First-principles data

We ran PET-OMAD-S (machine-learned potential) on Ga5NP2As2 (R3m) and found that its lowest ω_opt(Γ) (< 0 if imaginary) is 43.75 1/cm. When InSiGe2C3N (Pm) is calculated with r²SCAN+D3(BJ)-ATM, the lowest ω_opt(Γ) (< 0 if imaginary) is 125.6 1/cm, the relative permittivity ε_r (electronic contribution, averaged over directions) is 7.152 and the orientationally averaged refractive index in the long-wavelength limit is 2.674. When Ba2AuO2Br (R-3m) is calculated with SevenNet-0 (machine-learned potential), the lowest ω_opt(Γ) (< 0 if imaginary) is 36.60 1/cm. We ran PET-OMat-S (machine-learned potential) on HgPb4S3Se2 (I4mm) and found that its lowest ω_opt(Γ) (< 0 if imaginary) is 12.39 1/cm. We ran PET-OMat-S (machine-learned potential) on SnInCu2 (Amm2) and found that its lowest ω_opt(Γ) (< 0 if imaginary) is 77.51 1/cm. We ran r²SCAN+D3(BJ) on CH7Ga3O (P-1) and found that its lowest ω_opt(Γ) (< 0 if imaginary) is 33.30 1/cm, its relative permittivity ε_r (electronic contribution, averaged over directions) is 3.116 and its orientationally averaged refractive index in the long-wavelength limit is 1.765. When IrSc2Mg (P4/mmm) is calculated with DFT (PBEsol), the lowest ω_opt(Γ) (< 0 if imaginary) is 120.5 1/cm. When Al4Ni2MoTi (Pmm2) is calculated with DFT (PBEsol), the lowest ω_opt(Γ) (< 0 if imaginary) is 39.78 1/cm. We ran PET-MAD-S 1.6 (machine-learned potential) on Ga3PtCd3Ge2 (P-62m) and found that its lowest ω_opt(Γ) (< 0 if imaginary) is 49.67 1/cm. We ran PET-OMAD-S (machine-learned potential) on Zn3CdS3Se (Pmm2) and found that its lowest ω_opt(Γ) (< 0 if imaginary) is 55.89 1/cm. We ran DFT (PBEsol) on PtRh2V3 (P4/mmm) and found that its lowest ω_opt(Γ) (< 0 if imaginary) is 82.48 1/cm. When C32H26P2O4 (P-1) is calculated with r²SCAN+D3(BJ), the lowest ω_opt(Γ) (< 0 if imaginary) is 44.26 1/cm, the relative permittivity ε_r (electronic contribution, averaged over directions) is 3.701 and the orientationally averaged refractive index in the long-wavelength limit is 1.924. We ran MACE-MPA-0 (machine-learned potential) on Fe3As2O8 (P-1) and found that its lowest ω_opt(Γ) (< 0 if imaginary) is 56.31 1/cm. We ran DFT (PBEsol) on AgCu3 (Pmm2) and found that its lowest ω_opt(Γ) (< 0 if imaginary) is 94.57 1/cm. When ZnCdHgSe3 (Imm2) is calculated with DFT (PBEsol), the lowest ω_opt(Γ) (< 0 if imaginary) is 27.82 1/cm. When In2SbSe (R-3m) is calculated with PET-OMat-S (machine-learned potential), the lowest ω_opt(Γ) (< 0 if imaginary) is 60.05 1/cm.